Simulation summary

* HfO2(001) (monoclinic, clean surface), C atom (in C4H10AlO; bonded to H, O and 2 C) of reacted AlMe2(OiPr) (split into C4H10AlO (on Hf and O) and CH3 (on Hf)), coverage 0.95 per nm²: r2SCAN ΔSCF on r2SCAN+rVV10 geometries (remark: not checked against measurements; the surface is metastable, as it has a lower form; other products may be lower) core-level C 1s binding-energy shift (relative to C bonded to H, O and 2 C in gaseous AlMe2(OiPr)) 0.06 eV, initial-state part of the C 1s shift (relative to C bonded to H, O and 2 C in gaseous AlMe2(OiPr)) 1.21 eV, final-state (screening) part of the C 1s shift (relative to C bonded to H, O and 2 C in gaseous AlMe2(OiPr)) -1.15 eV
* bare Mo(110), C atom (in C6H18HfN3; bonded to 3 H and N; C-N 1.47 Å; one of 5 alike) of the adsorbed product of the step Hf(NMe2)4 → Hf(NMe2)3* + NMe2*, coverage 0.89 per nm²: RPBE ΔSCF on r2SCAN+rVV10 geometries (remark: not checked against measurements; the product may have lower forms) core-level C 1s binding-energy shift (relative to C bonded to 3 H and N in gaseous Hf(NMe2)4, a mean over 8 such atoms, after adding the adsorbate-free surface's work function) -0.83 eV
* hydroxylated anatase TiO2(001) slab with 4.7 terminally bound OH per nm² of surface, C atom (in C3H6O; bonded to 3 H and C; one of 2 alike) of reacted acetone (turned into C3H7O2 (with OH from the slab, on Ti)), coverage 0.78 per nm²: PBEsol ΔSCF on r2SCAN+rVV10 geometries (remark: not checked against measurements; the real surface's full reconstruction is left out; other products may be lower) core-level C 1s binding-energy shift (relative to C bonded to 3 H and C in gaseous acetone) -1.01 eV
* Si(100)-(2×1) with two Cl atoms per dimer, one at each end, C atom (in C7H6O; bonded to H and 2 C; one of 5 alike) of reacted benzaldehyde (inserted into a surface Si-Si bond), coverage 0.85 per nm²: r2SCAN ΔSCF on r2SCAN+rVV10 geometries (remark: not checked against measurements; other products may be lower) core-level C 1s binding-energy shift (relative to C bonded to H and 2 C in gaseous benzaldehyde, a mean over 5 such atoms) -1.32 eV, initial-state part of the C 1s shift (relative to C bonded to H and 2 C in gaseous benzaldehyde, a mean over 5 such atoms) -0.09 eV, final-state (screening) part of the C 1s shift (relative to C bonded to H and 2 C in gaseous benzaldehyde, a mean over 5 such atoms) -1.23 eV